Simulation summary

RPBE//rev-vdW-DF2 run on reaction of 1,3-cyclohexadiene (chd*) to cyclo[CH2CHCHCHCHCH]* + H* on CO-covered Ru(0001) with 7.9 CO per nm², 1.02 nm² cell, chd: 1,3-cyclohexadiene (remark: the reactant is unbound in this method, so this means little) finished: reaction barrier measured from the adsorbed reactant = 0.08 eV
RPBE//rev-vdW-DF2 run on surface reaction cyclo[CCCHCHCH](a) → CCHCHCHC(a) on the Ir(100) facet finished: reaction barrier measured from the adsorbed reactant = 0.72 eV